Simulation summary

| crystal | system | functional | remark | result |
|---|---|---|---|---|
| bare tungsten(110) | reaction SiH2(NEt2)2 → SiH(NEt2)2* + H* (SiH2(NEt2)2 = bis(diethylamino)silane) at a full inhibitor layer of butanethiol (bound by BuSH → C4H9S* + ½ H2; 6.1 per nm²), 1.48 nm² surface unit cell, gas-phase pressure of 10 Pa | transition-state theory on rev-vdW-DF2//r2SCAN+rVV10 | not checked against measurements; from a constrained structure, not a true saddle; the inhibitors move aside, over an unknown barrier; with estimated vibrations | log10(k/s⁻¹) from the adsorbed state at 250 °C -74.8 |
| clean TiN (100) facet | reaction RuCpEt(CO)2 → Ru(C5H5)Et(CO)* + CO* (RuCpEt(CO)2 = dicarbonyl(cyclopentadienyl)(ethyl)ruthenium) at a full inhibitor layer of bis(dimethylamino)dimethylsilane (bound by SiMe2(NMe2)2 → SiC4H12N* + C2H6N*; 1.1 per nm²), 1.78 nm² surface unit cell, gas-phase pressure of 10 Pa | transition-state theory on rev-vdW-DF2//r2SCAN+rVV10 | not checked against measurements; from a constrained structure, not a true saddle; its electronic state is in doubt; with estimated vibrations | log10(k/s⁻¹) from the adsorbed state at 250 °C -1.4 |
| bare ruthenium(0001) | reaction Ir(acac)3 → Ir(acac)2* + acac* (Ir(acac)3 = tris(acetylacetonato)iridium), 1.57 nm² surface unit cell, gas-phase pressure of 10 Pa | transition-state theory on optB88-vdW//r2SCAN+rVV10 | r2SCAN+rVV10 missed its lab check on sticking probabilities; crowded by its periodic images; the adsorbed molecule has a nearly broken bond; with estimated vibrations | log10(k/s⁻¹) from the adsorbed state at 250 °C 1.5 |
| amorphous SiO2 with 4.1×10¹⁴ OH/cm² | reaction O-H* + RuO4 → O-RuO3(OH)* at a full inhibitor layer of (dimethylamino)dimethyl(octyl)silane (bound by SiMe2(nOct)(NMe2) + H* → SiC10H23* + C2H7N; 2.8 per nm²), 1.45 nm² surface unit cell, gas-phase pressure of 10 Pa | transition-state theory on HSE06-D3(BJ)//r2SCAN+rVV10 | not checked against measurements; an unconfirmed saddle; one patch of a glass that a learned potential made; the slab has a lower form; with estimated vibrations | log10(k/s⁻¹) from the adsorbed state at 250 °C -8.1 |
| bare copper(111) | reaction Ru(EtCp)2 → Ru(EtCp)* + EtCp* (Ru(EtCp)2 = bis(ethylcyclopentadienyl)ruthenium) at a full inhibitor layer of 1,2-ethanedithiol (bound by ethanedithiol → C2H5S2* + ½ H2; 6.1 per nm²), less one molecule per cell,, 1.48 nm² surface unit cell, gas-phase pressure of 10 Pa | transition-state theory on rev-vdW-DF2//r2SCAN+rVV10 | not checked against measurements; a surface atom is drawn up, over an unknown barrier; from a constrained structure, not a true saddle; the reference layer relaxed to a lower form; with estimated vibrations | log10(k/s⁻¹) from the adsorbed state at 250 °C -19.1 |
| amine-functionalized monoclinic HfO2(001) bearing 3.8 bridging NH2 and 3.8 bridging OH groups per square nanometer | reaction Hf(NMe2)4 → HfC8H24N4(H)* (in which the surface's O-H bond parts, with what it took from the surface in brackets; Hf(NMe2)4 = tetrakis(dimethylamido)hafnium), 1.06 nm² surface unit cell, gas-phase pressure of 10 Pa | transition-state theory on HSE06-D3(BJ)//r2SCAN+rVV10 | r2SCAN+rVV10 missed its lab check on sticking probabilities; crowded by its periodic images; the slab has a lower form; with estimated vibrations | log10(k/s⁻¹) from the adsorbed state at 250 °C 10.7 |
| AlN(0001), with NH2 on three in four of the top Al atoms and NH3 on the rest, carrying the product of N-H* + MoO2(acac)2 → N-MoO(OH)(acac)2* | reaction MoO(OH)(acac)2* + H2 → (MoO(OH)(acac)2·H2)* (with its H-H bond parted), 1.00 nm² surface unit cell, gas-phase pressure of 10 Pa | transition-state theory on rev-vdW-DF2//r2SCAN+rVV10 | not checked against measurements; the path was followed in a higher electronic state; the polar slab has an unscreened field; the precursor's own reaction is doubtful; the reference surface relaxed to a lower form; with estimated vibrations | log10(k/s⁻¹) from the adsorbed state at 250 °C -3.1 |
| bare Mo(110) | reaction Ru(tmm)(CO)3 → C7H5O3Ru* + H* (by C-H scission; Ru(tmm)(CO)3 = tricarbonyl(trimethylenemethane)ruthenium) at a full inhibitor layer of acetic acid (bound by AcOH → C2H3O* + O* + ½ H2; 3.9 per nm²), less one molecule per cell,, 1.54 nm² cell, gas at 10 Pa | transition-state theory on optB88-vdW//r2SCAN+rVV10 | not checked against measurements; with estimated vibrations | log10(k/s⁻¹) from the adsorbed state at 250 °C 4.1; log10 of the reaction probability at 250 °C -9.3 |
| amorphous Si3N4 with 4.3 NH2 and 4.3 NH per nm², carrying the product of CoCp(CO)2 → Co(C5H5)(CO)* + CO | reaction Co(C5H5)(CO)* + H2 → CoH(C5H5)(CO)* + H* (with that H on an atom that held the fragment), 1.16 nm² cell, gas at 10 Pa | transition-state theory on rev-vdW-DF2//r2SCAN+rVV10 | not checked against measurements; a spin crossing wasn't calculated; from a constrained structure, not a true saddle; its edge-sharing tetrahedra may be unusually reactive; its electronic state is in doubt; one patch of a glass that a learned potential made; the precursor's own reaction is doubtful; the slab has a lower form; with estimated vibrations | log10(k/s⁻¹) from the adsorbed state at 250 °C 3.5 |
| bare cobalt(0001) | reaction Ru(EtCp)(NC4H4) → Ru(EtCp)* + NC4H4* (Ru(EtCp)(NC4H4) = (ethylcyclopentadienyl)(pyrrolyl)ruthenium), 0.84 nm² surface unit cell, gas-phase pressure of 10 Pa | transition-state theory on rev-vdW-DF2//r2SCAN+rVV10 | this method missed its lab check on sticking probabilities; crowded by its periodic images; from a constrained structure, not a true saddle; the adsorbed molecule has a nearly broken bond; with estimated vibrations | log10(k/s⁻¹) from the adsorbed state at 250 °C 4.9 |
| amorphous Ta2O5 with 4.7 OH per nm² | reaction O-H* + SiMe3(NMe2) → O-SiMe3* + HNMe2 (SiMe3(NMe2) = (dimethylamino)trimethylsilane), 1.27 nm² cell, gas at 10 Pa | transition-state theory on HSE06-D3(BJ)//r2SCAN+rVV10 | r2SCAN+rVV10 missed its lab check on sticking probabilities; a lower path may exist; one patch of a glass that a learned potential made; the slab has a lower form | log10(k/s⁻¹) from the adsorbed state at 250 °C 6.6; log10 of the backward rate constant (s⁻¹) at 250 °C 1.1; log10 of the reaction probability at 250 °C -1.1 |
| clean c-TaN(100), distorted | reaction MoO2Br2 → MoOBr2* + O*, 1.54 nm² surface unit cell, gas-phase pressure of 10 Pa | transition-state theory on optB88-vdW//r2SCAN+rVV10 | r2SCAN+rVV10 missed its lab check on sticking probabilities; a higher saddle may lie on the way; its electronic state is in doubt; other bonds change too; the ideal slab's distortion is peculiar to this cell; the saddle may be that of another motion; with estimated vibrations | log10(k/s⁻¹) from the adsorbed state at 250 °C 2.4 |
| hydroxylated wurtzite ZnO(0001), with 5.6 bridging OH per nm² | reaction O-[C3H9Si]* + Ru(EtCp)2 → O-Ru(EtCp)* + [C3H9Si]EtCp (Ru(EtCp)2 = bis(ethylcyclopentadienyl)ruthenium) at a full inhibitor layer of (dimethylamino)trimethylsilane (bound by SiMe3(NMe2) + H* → SiC3H9* + C2H7N; 2.8 per nm²), less one molecule per cell,, 1.44 nm² cell, gas at 10 Pa | transition-state theory on HSE06-D3(BJ)//r2SCAN+rVV10 | not checked against measurements; from a constrained structure, not a true saddle; the polar slab has an unscreened field; with estimated vibrations | log10(k/s⁻¹) from the adsorbed state at 250 °C -38.2 |
| amorphous Al2O3 with 7.2 OH per nm², carrying the product of Ru(chd)(CO)3 → Ru(chd)(CO)2* + CO | reaction Ru(chd)(CO)2* + H2 → Ru(chd)(CO)(H2)* + CO, 1.11 nm² cell, gas at 10 Pa | transition-state theory on ωB97M-V//r2SCAN+rVV10 | not checked against measurements; one patch of a glass that a learned potential made; the ligand could probably leave far faster unaided; the slab has a lower form | log10(k/s⁻¹) from the adsorbed state at 250 °C -2.1 |